Simulation summary

[r2SCAN-D4/SMD//B3LYP-D4] aqueous cleavage of the Si-Ge bond of Si(OH)-Ge at a corner of a ten-atom cage cut from silicon and capped with H, as on a (111) face, with Si elsewhere (a cluster model of SiGe) by HF, 3 further explicit waters, etchant at 1 mol/L, associative path (remark: this method missed its lab check): relative Gibbs energy of the pre-reactive complex (25 °C, separated reactants as zero) = 14.8 kJ/mol, Gibbs activation energy ΔG‡ of TS1 measured from the separate reactants (2 H transfers with formation of the Si-F bond, 25 °C) = 52.1 kJ/mol, free energy of intermediate 1 (adduct) at 25 °C with respect to the separated reactants = 46.5 kJ/mol, G_rel of intermediate 2 after bond scission and attachment of a new group to the center (25 °C, reference: separated reactants) = 55.0 kJ/mol, product-complex free energy at 25 °C, referenced to the free reactants = -45.2 kJ/mol
[RPBE on rescaled rev-vdW-DF2 geometries] oxygen interstitial in the subsurface region of Rh(111), the most weakly bound atom of an adsorbed layer of 14.2 O atoms/nm² (8 per cell), with the others left on the surface, most stable site 2.15 to 4.3 Å deep (remark: the same calculation in rev-vdW-DF2 missed its lab check on pure metals): energy relative to adsorbed O = 1.78 eV
[HSE06 on r2SCAN geometries] GaAs (F-43m) with Al replacing 3.12% of the Ga atoms (6.9×10²⁰ cm⁻³), periodic array of neutral dopants, at the undoped r2SCAN lattice, no spin-orbit coupling (remark: this method missed its lab check): theoretical energy gap change due to doping, between the band edges of host character = 0.041 eV
[DD-r2SCAN] monoclinic ZrO2 (P21/c, monoclinic), Fe_Zr, net spin 6 μB at charge +2 and 5 μB at charge +1 (remark: from an extrapolated curve; such values missed their lab check): reorganisation energy λ for q = +2, starting at the q = +1 equilibrium geometry = 1.14 eV, electron–phonon coupling strength (Huang–Rhys factor) in charge state +2, from the geometry of charge state +1 = 28
[DFT-r2SCAN] Zr substituting for Ni at the Σ5 (210)[001] symmetric tilt grain boundary in CsCl-type NiAl, one Zr atom per 0.37 nm² of boundary, pulled along its normal at 0 K with the lateral lattice held, 88-site bicrystal 5.7 Å across at its narrowest with boundaries 14 Å apart, strain counted from the clean bicrystal's length (remark: a rearranged structure's, as it gave way in part first, so it may depend much on the loading steps): distance between the Al-Ni neighbours that the load stretches most (at the highest stress) = 4.71 Å, largest empty-sphere radius at the maximum stress, measured to nuclear centres = 2.9 Å, maximum lateral displacement between neighbouring atoms at peak stress = 2.2 Å
[DD-PBE0 on HSE06 geometries] alpha-Al2O3 (R-3c), interstitial Ir, charge +2, spin 1/2, about Ci symmetry, nucleus: O with 4 Al at 1.90 to 2.15 Å and 1 Ir at 2.03 Å, 2.03 Å from the atom with the most spin, mean of 4 alike: ¹⁷O isotropic hyperfine coupling constant = -3.81 MHz, A_dip(¹⁷O) (A∥ = A_iso + 2A_dip) = -1.57 MHz, oxygen-17 quadrupole coupling constant (QCC) = -3.98 MHz, Voronoi spin population of the atom = 0.004 electrons
[DD-PBE0 on HSE06 geometries] cubic Y2O3 (Ia-3, cubic), N_O–Hf_Y complex, charge -1, spin 1/2, on the Y site with 6 O at a mean 2.28 Å, about C1 symmetry, nucleus: N with 1 Hf at 2.03 Å and 3 Y at 2.31 to 2.34 Å, part of the defect, 5.4 Å from the atom with the most spin: a_iso(¹⁴N) = 0.15 MHz, dipolar hyperfine coupling T of ¹⁴N (A∥ = A_iso + 2T) = 0.03 MHz, Voronoi spin population of the atom = 0.000 electrons
[RPBE ΔSCF on r2SCAN+rVV10 geometries] clean (001)-oriented C54 TiSi2 surface, C atom (bonded to O and Co; one of 2 alike) of intact adsorbed dicobalt hexacarbonyl tert-butylacetylene, coverage 0.64 per nm² (remark: its lab check passed, but had no case like this; the thin slab distorts; the surface is metastable, as it has a lower form; partly dissociated, with a bond stretched by over 18%): C 1s core-level binding energy (CLBE, Fermi-level reference, aligned to one measured peak) = 285.95 eV
[DFT-HSE06] a Ga dangling bond (backed by three N) with added NH2 near the interface of Al2SiO5 on GaN(0001), 0.8 Å into the GaN from interface 1, the Ga face, (0001), of GaN against Al2SiO5 (remark: one site in one model; the site was built around H, so may be tight; a lower structure may be missing; the passivant also bonds to other atoms; its depth differs with its charge; not checked against measurements): E_B vs. free NH2 radical, positive if bound, constant charge 0 = 2.74 eV, E_b relative to an isolated NH2 radical (positive if bound), E_F at midgap of GaN = 1.42 eV, binding energy relative to the gas-phase NH2 radical (positive when bound), Fermi energy at the CBM of GaN = 2.74 eV
[ωB97M-V/SMD//B3LYP-D4] the aqueous cleavage of the Si-O bond of Si(OH)2F-OSi(OH)3 (a cluster model of SiO2) by HF2⁻, no further explicit waters, etchant at 1 mol/L, associative path (remark: this method missed its lab check; with so few waters the separated reactants lie too high, so the etchant seems too reactive): reactant complex (RC) electronic energy relative to infinitely separated reactants = -69.3 kJ/mol, electronic energy of the Si–F bond-forming first transition state with respect to the separated reactants = -53.0 kJ/mol, E_elec rel. to isolated reactants (INT, adduct) = -78.4 kJ/mol, ΔE(TS2, Si–O cleavage + H transfer) vs. separated reactants = -30.0 kJ/mol, electronic energy of the product complex relative to the isolated reactants = -102.5 kJ/mol
[ωB97M-V/C-PCM//B3LYP-D4] the aqueous cleavage of the In-As bond of In(OH)2(H2O)-AsH2 (a cluster model of InAs) by OH⁻, 1 further explicit water, etchant at 1 mol/L, hydrolysis (remark: this method missed its lab check; includes the metal's uptake of water; the metal may hold too few waters; with so few waters the separated reactants lie too high, so the etchant seems too reactive): relative Gibbs energy of the pre-reactive complex (25 °C, separated reactants as zero) = -84.2 kJ/mol, Gibbs energy of TS-1 relative to the free reactants, In-As breaks, at 25 °C = 21.1 kJ/mol, ΔG_INT relative to infinitely separated reactants (bond cleaved, no new group besides water bound to the metal), 25 °C = 14.2 kJ/mol, relative Gibbs energy of TS2 (hydrogen transfer, 25 °C, separated reactants as zero) = 23.7 kJ/mol, product-complex free energy at 25 °C, referenced to the free reactants = -24.4 kJ/mol
[transition-state theory on HSE06-D3(BJ)//r2SCAN+rVV10] α-cristobalite SiO2(101) with 4.9 single silanols per nm², reaction O-Ni(EtCp)* + H2O → O-Ni(OH)* + EtCpH (co-reactant's ligand exchange; following O-H* + Ni(EtCp)2 → O-Ni(EtCp)* + EtCpH; the grafted Ni is bonded to one O and one OH of the surface), 1.63 nm² cell (remark: r2SCAN+rVV10 missed its lab check on barriers; a lower path may exist; the products lie above the transition state): common logarithm of the barrier-crossing frequency per free site, in s⁻¹, from the gas at 1 Torr and 100 °C = -3.3, common logarithm of the barrier-crossing frequency per free site, in s⁻¹, from the gas at 1 Torr and 200 °C = -2.2, common logarithm of the barrier-crossing frequency per free site, in s⁻¹, from the gas at 1 Torr and 300 °C = -1.5, common logarithm of the barrier-crossing frequency per free site, in s⁻¹, from the gas at 1 Torr and 400 °C = -1.0, log10 of the surface reaction rate constant in s⁻¹, starting from the adsorbed state, at 100 °C = -1.7, log10 of the surface reaction rate constant in s⁻¹, starting from the adsorbed state, at 200 °C = 1.3
[r2SCAN+rVV10] Ru(10-10) slab, initially bare, with N surface coverage of 17.4 atoms per square nanometre, 0.92 nm² cell (remark: a rebuilt layer, which a real surface needn't reach; r2SCAN+rVV10's magnetism here may be an artefact): avg. Bader partial charge prior to modification, surface Ru binding 1 added N = 0.00 e, final-state mean Bader charge of surface ruthenium bonded to 1 added N = 0.21 e, average initial length of the Ru–Ru back bonds left unbroken by the modification, for surface Ru atoms that bond to 1 added N = 2.654 Å, mean Ru–Ru back-bond length after modification, intact back bonds of surface Ru bonded to 1 added N = 2.713 Å
[HSE06 on r2SCAN geometries] amorphous gallium zinc oxide with an atomic Ga:Zn ratio of 5:1, O atom (bonded to 3 Ga; to 2 Ga without the defect; 2.98 Å from the defect) at an O vacancy (charge +2; the missing O was bonded to 3 Ga; nearest metals Ga at 2.1 Å, Ga at 2.6 Å, Ga at 2.7 Å, Ga at 2.9 Å and Ga at 3.8 Å) (remark: such values missed their lab check; a learned potential made the glass; includes a lasting rearrangement of the glass): C_Q(¹⁷O) = 6.44 MHz
[PBEsol ΔSCF on r2SCAN+rVV10 geometries] amorphous InGaZnO4 surface with OH at an areal density of 6.9 nm⁻², Al atom (in C2H6AlO; bonded to O and C, and to 2 O of the surface) of the adsorbed product of the step O-AlEt2* + H2O → O-AlEt(OH)* + C2H6 (earlier: AlEt3 monomer binds at O-H and loses Et as C2H6), coverage 0.86 per nm² (remark: not checked against measurements; one small patch, and a learned potential made the glass; the surface is metastable, as it has a lower form; the product may have lower forms): shift in Al 2p3/2 binding energy from that of Al bonded to 3 C in triethylaluminium vapour = -1.20 eV
[a collision-limit estimate on r2SCAN-D4//PBE0-D3(BJ)] gas-phase reaction AuMe3(CNMe) → AuMe3 + CNMe, CNMe: methyl isocyanide (remark: not checked against measurements): log10 of the upper-bound first-order rate constant (s⁻¹) in the high-pressure limit at 200 °C = 2.0, log10 of the upper-bound first-order rate constant (s⁻¹) in the high-pressure limit at 300 °C = 4.8, log10 of the upper-bound first-order rate constant (s⁻¹) in the high-pressure limit at 400 °C = 6.8
[r2SCAN+rVV10] hydrogenated a-C containing 36 atom % H (C96H54 supercell), reaction C=C + HCl → C(Cl)-CH of one molecule with one C=C bond, lowest found in a search over such bonds (remark: this method missed its lab check on reaction energies; the glass is a bond-switching model): E(product) − E(empty glass) − E(free molecule) = -1.66 eV
[DFT-r2SCAN] HfO2 (Pca21, orthorhombic), Sr_Hf–C_O complex, charge -1, at a 3-fold site of O, C1 symmetry, atom: the defect's C, with 1 O, 3 Hf and 1 Sr as neighbours: highest single-atom vibrational wavenumber with all other atoms frozen = 806 cm⁻¹, Einstein-oscillator wavenumber ν̃_E for one atom vibrating along its second-stiffest axis in an otherwise rigid lattice = 659 cm⁻¹, Einstein wavenumber along the softest principal axis (all other atoms fixed) = 405 cm⁻¹
[DFT-r2SCAN] amorphous indium gallium oxide with an atomic In:Ga ratio of 3:1, O atom (bonded to 4 In at 2.10 to 2.35 Å), defect-free, quenched sample 7 (remark: such values missed their lab check; a learned potential made the glass): C_Q(¹⁷O) = 2.78 MHz, EFG asymmetry parameter η = 0.37
[DFT-r2SCAN] zinc-blende ZnSe, Au_i (remark: a lower state may be missing): number of unpaired spins in charge state +1 = 0.0, number of unpaired spins in charge state 0 = 1
[LAK on r2SCAN geometries] amorphous gallium zinc oxide with an atomic Ga:Zn ratio of 1:5, O atom (bonded to 4 Zn; 3.35 Å from the defect) at an O vacancy with one H 2.1 Å away (charge -1; as H on metal; the missing O was bonded to 1 Ga and 2 Zn; the metals nearest to the vacant site are Ga at 1.4 Å, Zn at 1.7 Å, Zn at 1.7 Å, Zn at 2.9 Å and Ga at 3.2 Å) (remark: such values missed their lab check; a learned potential made the glass; metals trap two of the electrons, and in HSE06 such forms are almost never as stable as charge +1): C_Q(¹⁷O) = -2.58 MHz
[ωB97X-D3(BJ)] bimolecular gas-phase exchange MoHCl4 + SiH4 → MoH2Cl3 + SiH3Cl: distance between the Mo and Cl atoms of the reacting bond in the first reactant = 2.26 Å, first-reactant Mayer bond order for the Mo–Cl bond that undergoes reaction = 1.12, Mo partial charge in the first reactant (Hirshfeld scheme) = 0.61 e, Si–H bond length (reacting bond, second reactant) = 1.48 Å, second-reactant Mayer bond order for the Si–H bond that undergoes reaction = 0.96, q_Hirshfeld(Si) in reactant 2 = 0.29 e
[PBEsol on HSE06 geometries] ZrSiO4 (I41/amd, tetragonal), V_O–La_Zr complex, charge +2, spin 1/2, about C1 symmetry, nucleus: O with 1 Si at 1.64 Å and 2 Zr at 2.13 to 2.28 Å, 2.7 Å from the atom with the most spin (remark: the defect's images may have set the spin's place): ¹⁷O isotropic hyperfine coupling constant = -4.09 MHz, A_dip(¹⁷O) (A∥ = A_iso + 2A_dip) = -2.74 MHz, oxygen-17 quadrupole coupling constant (QCC) = 2.91 MHz, Voronoi spin population of the atom = 0.016 electrons
[transition-state theory with Eckart tunneling on PBE0-D3(BJ)//ωB97X-D3(BJ)] gas-phase oxidative addition Ru(cod)(CO)2 + CH3CH2I → Ru(C2H5)(cod)I(CO)2, cod: 1,5-cyclooctadiene (remark: the same calculation in ωB97M-V missed its lab check on rates; may be far slower at low pressure; backside and radical paths weren't searched): log₁₀ of the second-order rate constant (cm³ molecule⁻¹ s⁻¹) in the infinite-pressure limit at 100 °C = -24.7, log₁₀ of the second-order rate constant (cm³ molecule⁻¹ s⁻¹) in the infinite-pressure limit at 200 °C = -22.9, log₁₀ of the second-order rate constant (cm³ molecule⁻¹ s⁻¹) in the infinite-pressure limit at 300 °C = -21.7, log₁₀ of the second-order rate constant (cm³ molecule⁻¹ s⁻¹) in the infinite-pressure limit at 400 °C = -20.9
[rev-vdW-DF2//r2SCAN+rVV10] initially bare anatase TiO2(001), after adsorbing 5.5 HF per nm², removal of one surface atom as H2O(g), 1.28 nm² cell (remark: not checked against measurements; a rebuilt layer, which a real surface needn't reach; an upper bound; the starting surface has a lower form): E_removal (easiest site found, any ligands from the surface) = 0.98 eV
[r2SCAN on r2SCAN+rVV10 geometries] P-doped 2H-WSe2 (P63/mmc) with 2.08% of Se sites substituted (6.7×10²⁰ cm⁻³), bulk layered crystal, periodic array of neutral dopants, at the undoped r2SCAN+rVV10 lattice, no spin-orbit coupling (remark: not checked against measurements): valence-band shift ΔE_v relative to the undoped crystal, aligned at the host cores = 0.117 eV, VBM spectral weight = 89 %, P contribution to the valence band maximum = 5.4 %, CBM energy of the doped crystal relative to the pristine CBM, after alignment at the host cores = 0.033 eV, unfolded spectral weight of the conduction band minimum = 98 %, P character of the CBM = 0.2 %
[ωB97X-D3(BJ)] the reactant complex of the gas-phase protolysis Nb(OH)2F3 + H2O → Nb(OH)3F2 + HF, singlet: interatomic distance R(Nb-F) for the bond cleaved during the reaction = 1.89 Å, Mayer bond order for the niobium–fluorine bond that undergoes cleavage in the reaction = 0.87, interatomic distance R(H-O) for the bond cleaved during the reaction = 0.97 Å, Mayer bond order for the hydrogen–oxygen bond that undergoes cleavage in the reaction = 0.95, Nb–O separation for the bond created by the reaction = 2.35 Å, Mayer bond order for the niobium–oxygen bond established in the course of the reaction = 0.33
[r2SCAN+rVV10//rev-vdW-DF2] HCOOH(ads) → HCOO(ads) + H(ads) on Mo(110) at a CO precoverage of 10.7 nm⁻², 1.12 nm² cell (remark: not checked against measurements): reaction energy relative to isolated adsorbed species, without coadsorbate interactions = -0.98 eV
[HSE06 on r2SCAN geometries] amorphous 5:1:3 indium-gallium-zinc oxide, Zn atom (bonded to 5 O; 3.91 Å from the defect) at two interstitial H from a split H2 (charge 0; as one H on metal and a hydroxyl; the metals nearest to either H are Zn at 1.7 Å, Zn at 2.0 Å, In at 2.5 Å, In at 2.6 Å and In at 2.6 Å) (remark: such values missed their lab check; a learned potential made the glass): ⁶⁷Zn quadrupolar coupling constant C_Q = 12.4 MHz
[HSE06+D3(BJ)] interstitial oxygen near the interface between amorphous SiO2 and monolayer MoS2, 0.1 Å into the monolayer MoS2 from interface 1, bonded to 1 S at charge 0, bonded to 1 S at charge -2, Fermi level at the VBM of monolayer MoS2, against O2 molecules (remark: one site in one model; includes a wider rearrangement of the stack; not converged with the cell's size; not checked against measurements): defect formation energy in charge state -2 = 3.86 eV
[r2SCAN+rVV10] GeSe2 with an amorphous structure, one HF molecule, at one cell's lowest site, centred 3.02 Å from the nearest atom of the undisturbed glass, closest contact H to Se 2.25 Å (remark: not checked against measurements; a learned potential made the glass): gas insertion energy E_ins (w.r.t. the free gas, negative for binding) = -0.44 eV, ZPE correction to E_sol = 0.04 eV
[r2SCAN+rVV10] Sc2O3 with an amorphous structure, one triplet O2 molecule, at one cell's bottleneck, centred 1.96 Å from the nearest atom of the undisturbed glass, closest contact O to O 2.02 Å, at the transition state (remark: a learned potential made the glass; bonds of the glass change; the search can miss sites where the gas takes an electron or reacts; for the intact gas, which may also react with the glass; the gas is partly an ion, which semilocal DFT favours; some of the gas's spin passes to the glass; a lower path may be missing): net Bader charge on the molecule = -0.79 e, proportion of the isolated molecule's spin that remains localised on it = 0.52, molecular bond length d = 1.346 Å, max. atomic displ. (host atoms) = 1.29 Å, ΔE_strain of the amorphous host = 2.72 eV, strain energy remaining after removal of the gas = 0.32 eV